- cubic CaGeO3 perovskite: r²SCAN+D3(BJ) theoretical band gap 1.83 eV
- α-PbO2, +1% [100] uniaxial strain: hybrid DFT (HSE06) theoretical band gap 0.35 eV; vs observed: unstrained PbO2 (β, P42/mnm): optical gap = 1.7 eV